{"formula": "BaSrCdPBi", "sg": "No. 36", "xc": "SCAN", "remark": "doubtful: it includes the strain energy of another functional's geometry", "formation energy [eV/atom]": -0.99}
{"formula": "Rb2TiCl4Br2", "sg": "I4/mmm", "xc": "HSE06", "formation energy [eV/atom]": -1.88}
{"formula": "HfZn₃AlGa₂", "sg": "No. 12", "xc": "LDA", "remark": "doubtful: it includes the strain energy of another functional's geometry", "formation energy [eV/atom]": -0.17}
{"formula": "TaBSe", "sg": "R-3m", "case": "sheet, 1 layer", "xc": "PET-OMAD-S (machine-learned potential)", "remark": "doubtful: it includes the strain energy of another functional's geometry", "formation energy [eV/atom]": -0.83}
{"formula": "Ta₂MoFe", "sg": "No. 225", "xc": "r2SCAN", "formation energy [eV/atom]": -0.07}
{"formula": "MgIn₂", "sg": "No. 8", "xc": "HSE06", "remark": "doubtful: it includes the strain energy of another functional's geometry", "formation energy [eV/atom]": -0.04}
{"formula": "BaPdS₂", "sg": "No. 63", "xc": "AM05", "formation energy [eV/atom]": -1.33}
{"formula": "CrMnFeNi₅", "sg": "No. 71", "xc": "PET-OMat-S (machine-learned potential)", "formation energy [eV/atom]": -0.05}
{"formula": "Rb₂HgO₂", "sg": "No. 139", "xc": "PBEsol+D3(BJ)", "remark": "doubtful: it includes the strain energy of another functional's geometry", "formation energy [eV/atom]": -1.13}
{"formula": "Li₃CdTi₄Al₄Ga₄", "sg": "No. 42", "xc": "r2SCAN", "formation energy [eV/atom]": -0.33}
{"formula": "full-Heusler ScPd₂Sn", "xc": "r2SCAN-L", "remark": "doubtful: it includes the strain energy of another functional's geometry", "formation energy [eV/atom]": -0.82}
{"formula": "ordered Hf₀.₆Zr₀.₄Se₂", "sg": "No. 12", "xc": "r2SCAN+D3(BJ)-ATM", "remark": "doubtful: it includes the strain energy of another functional's geometry", "formation energy [eV/atom]": -1.56}
{"formula": "Hf₂Ta₃", "sg": "No. 12", "xc": "OFR2", "remark": "doubtful: it includes the strain energy of another functional's geometry", "formation energy [eV/atom]": 0.11}
{"formula": "Y₃Sn₇", "sg": "No. 65", "xc": "r2SCAN+rVV10", "formation energy [eV/atom]": -0.62}
{"formula": "Hg6TeS5", "sg": "P1", "xc": "PBEsol", "formation energy [eV/atom]": -0.14}
{"formula": "HfTa₂Mn₃", "sg": "No. 123", "xc": "r2SCAN", "formation energy [eV/atom]": -0.09}